r²SCAN gives shandite-type Pd₃Tl₂S₂ an ωp (E ∥ a) of 2.9 eV and a plasma frequency ωp along c of 2.7 eV.
r²SCAN gives Nb₄AuIn (Cmmm) an ωp of 5.1 eV, an RMS Fermi speed of 0.56 ×10⁶ m/s, a density of states at the Fermi level for both spins of 0.56 per eV per atom, an electron–phonon coupling constant λ of 0.45, an electron-phonon coupling parameter for transport of 0.46 and a phonon energy ħω where cumulative λtr(ω) reaches λtr/2 of 20 meV.
r²SCAN gives SrAu₂ (Imma) an ωp (E ∥ a) of 5.2 eV, a ħω_p,b of 3.9 eV and a plasma frequency ωp along c of 4.9 eV.
r²SCAN gives half-Heusler MgPdSb an ωp of 6.3 eV, an RMS Fermi speed of 0.89 ×10⁶ m/s, a density of states at the Fermi level for both spins of 0.40 per eV per atom, an electron–phonon coupling constant λ of 0.35, an electron-phonon coupling parameter for transport of 0.35 and a phonon energy ħω where cumulative λtr(ω) reaches λtr/2 of 15 meV.
r²SCAN predicts that Nb3Si2 (P4/mbm) has an ωp of 4.1 eV, an RMS Fermi speed of 0.39 ×10⁶ m/s, a density of states at the Fermi level for both spins of 0.66 per eV per atom, an electron–phonon coupling constant λ of 0.67, an electron-phonon coupling parameter for transport of 0.66 and a phonon energy ħω where cumulative λtr(ω) reaches λtr/2 of 20 meV.
r²SCAN gives Mo₂BC (Cmcm) an ωp of 4.9 eV, an RMS Fermi speed of 0.51 ×10⁶ m/s, a logarithmic moment ωln of the Eliashberg function of 15 meV, a ħω̄_2 of 28 meV, a λ⟨ω²⟩ of 770 meV² and an energy below which phonons contribute 50% of the EPC constant λ of 14 meV.
PBEsol + SOC gives L12 LaPb₃ (Pm3̄m) an ωp of 5.0 eV, an RMS Fermi speed of 0.59 ×10⁶ m/s, a logarithmic moment ωln of the Eliashberg function of 7.3 meV, a ħω̄_2 of 8.3 meV, a λ⟨ω²⟩ of 57 meV² and an energy below which phonons contribute 50% of the EPC constant λ of 7.5 meV.
r²SCAN predicts that LaRuSi₂ (P2₁/m) has an ωp of 3.5 eV, an RMS Fermi speed of 0.42 ×10⁶ m/s, a logarithmic moment ωln of the Eliashberg function of 18 meV, a ħω̄_2 of 25 meV, a λ⟨ω²⟩ of 330 meV² and an energy below which phonons contribute 50% of the EPC constant λ of 17 meV.
r²SCAN predicts that η-W₆Ni₆C has an ωp of 2.3 eV, an RMS Fermi speed of 0.17 ×10⁶ m/s, a density of states at the Fermi level for both spins of 0.79 per eV per atom, an electron–phonon coupling constant λ of 0.34, an electron-phonon coupling parameter for transport of 0.35 and a phonon energy ħω where cumulative λtr(ω) reaches λtr/2 of 18 meV.
PBEsol + SOC gives Ca₂Pt₃CuSi₄ (P4̄m2) an ωp of 4.5 eV, an RMS Fermi speed of 0.59 ×10⁶ m/s, a logarithmic moment ωln of the Eliashberg function of 12 meV, a ħω̄_2 of 20 meV, a λ⟨ω²⟩ of 200 meV² and an energy below which phonons contribute 50% of the EPC constant λ of 10 meV.
r²SCAN gives Nb₅Cu₄Si₄ (I4/m) an ωp of 2.5 eV, an RMS Fermi speed of 0.36 ×10⁶ m/s, a density of states at the Fermi level for both spins of 0.27 per eV per atom, an electron–phonon coupling constant λ of 0.20, an electron-phonon coupling parameter for transport of 0.20 and a phonon energy ħω where cumulative λtr(ω) reaches λtr/2 of 22 meV.
PBEsol + SOC gives MgRhIr₂ (Imm2) an ωp of 5.1 eV, an RMS Fermi speed of 0.53 ×10⁶ m/s, a logarithmic moment ωln of the Eliashberg function of 18 meV, a ħω̄_2 of 19 meV, a λ⟨ω²⟩ of 93 meV² and an energy below which phonons contribute 50% of the EPC constant λ of 17 meV.
PBEsol + SOC gives Mg₂Pt₅B (I4mm) an ωp of 3.8 eV, an RMS Fermi speed of 0.47 ×10⁶ m/s, a logarithmic moment ωln of the Eliashberg function of 12 meV, a ħω̄_2 of 22 meV, a λ⟨ω²⟩ of 100 meV² and an energy below which phonons contribute 50% of the EPC constant λ of 11 meV.
PBEsol + SOC predicts that Heusler LiNi₂Sn has an ωp of 6.4 eV, an RMS Fermi speed of 0.59 ×10⁶ m/s, a density of states at the Fermi level for both spins of 0.58 per eV per atom, an electron–phonon coupling constant λ of 0.33, an electron-phonon coupling parameter for transport of 0.36 and a phonon energy ħω where cumulative λtr(ω) reaches λtr/2 of 9.4 meV.
r²SCAN predicts that Ir3Cu (R-3m) has an ωp of 7.7 eV, an RMS Fermi speed of 0.68 ×10⁶ m/s, a logarithmic moment ωln of the Eliashberg function of 17 meV, a ħω̄_2 of 18 meV, a λ⟨ω²⟩ of 100 meV² and an energy below which phonons contribute 50% of the EPC constant λ of 18 meV.
r²SCAN predicts that Nb₂Cr₃Al (R3̄m) has an ωp (E ∥ a) of 4.4 eV and a plasma frequency ωp along c of 3.9 eV.